Crystal, Symmetry, System, Method, Result, lab value
rhombohedral Ga₂MgAs₂Te₂S₂, "R3̄m, No. 166", -, r2SCAN+rVV10, ρ_calc 4.65 g/cc; energy above the convex hull of competing phases 41 meV per atom; atomization energy per atom 3.43 eV atom⁻¹; density of states at the Fermi level 0.03 per eV per atom, -
rhombohedral ScGaB₂O₆, "R3̄, No. 148", -, r²SCAN, ρ_calc 4.16 g/cc; energy above the convex hull of competing phases 0 meV per atom; atomization energy per atom 6.44 eV atom⁻¹, -
cubic InNb₆Sb, "Pm3̄, No. 200", -, r²SCAN, ρ_calc 8.87 g/cc; energy above the convex hull of competing phases 21 meV per atom; atomization energy per atom 5.65 eV atom⁻¹; density of states at the Fermi level 1.23 per eV per atom, -
B3 BeTe, -, -, GGA-PBEsol, ρ_calc 5.15 g/cc; energy above the convex hull of competing phases -351 meV per atom, density 5.09 g/cm³
rhombohedral ScBiO₃, "R3c, No. 161", -, r2SCAN+rVV10, ρ_calc 7.40 g/cc; energy above the convex hull of competing phases 21 meV per atom; atomization energy per atom 5.67 eV atom⁻¹, -
tetragonal PaGeTe, "I4/mmm, No. 139", -, r2SCAN+rVV10, ρ_calc 9.64 g/cc; energy above the convex hull of competing phases -80 meV per atom; atomization energy per atom 5.33 eV atom⁻¹; density of states at the Fermi level 0.86 per eV per atom, -
cubic Cu₃AgO₂, "I4₁32, No. 214", -, r2SCAN+U, ρ_calc 6.46 g/cc; energy above the convex hull of competing phases 77 meV per atom, -
trigonal GaGeAs₂, "P3̄m1, No. 164", -, r2SCAN+rVV10, ρ_calc 5.17 g/cc; energy above the convex hull of competing phases 90 meV per atom; atomization energy per atom 3.46 eV atom⁻¹, -
tetragonal Nb₉Bi₂O₇, "I4mm, No. 107", -, r²SCAN, ρ_calc 8.18 g/cc; atomization energy per atom 6.24 eV atom⁻¹; density of states at the Fermi level 0.389 per eV per atom, -
cubic Zn₁₂CuY, "Fm3̄c, No. 226", -, LDA, ρ_calc 7.84 g/cc; energy above the convex hull of competing phases -3 meV per atom; density of states at the Fermi level 0.14 per eV per atom, -
trigonal NiO, "P3̄m1, No. 164", -, r2SCAN+U, ρ_calc 6.14 g/cc; energy above the convex hull of competing phases 204 meV per atom, NiO (Fm-3m): density 6.72 g/cm³ (298 K)
rhombohedral MgY₂La, "R3̄m, No. 166", -, r²SCAN, ρ_calc 4.43 g/cc; energy above the convex hull of competing phases 102 meV per atom; atomization energy per atom 3.43 eV atom⁻¹; density of states at the Fermi level 0.90 per eV per atom, -
Ba3Sr2In2Se6, R-3m, -, r²SCAN, ρ_calc 5.00 g/cc; energy above the convex hull of competing phases 32 meV per atom; atomization energy per atom 4.19 eV atom⁻¹, -
cubic Sn₃S₄, "Pm3̄m, No. 221", -, r2SCAN+rVV10, ρ_calc 4.91 g/cc; energy above the convex hull of competing phases 222 meV per atom; atomization energy per atom 3.54 eV atom⁻¹; density of states at the Fermi level 0.46 per eV per atom, -
orthorhombic Al₂CoBO₆, "Pnma, No. 62", nonmagnetic calculation, r2SCAN+U, ρ_calc 4.42 g/cc, -
orthorhombic Ga₄InMg₂, "Imm2, No. 44", -, r²SCAN, ρ_calc 5.27 g/cc; energy above the convex hull of competing phases 19 meV per atom; atomization energy per atom 2.57 eV atom⁻¹; density of states at the Fermi level 0.24 per eV per atom, -